Simulation summary

Formula & Symmetry & Theory & ⟨d⟩ from the N site to its 6 NNs [Å] \\
\hline
Hf$_{5}$ZrN$_{2}$ & #5 & r2SCAN & 2.236 \\
Ti$_{3}$N$_{2}$O & #12 & r2SCAN & 2.087 \\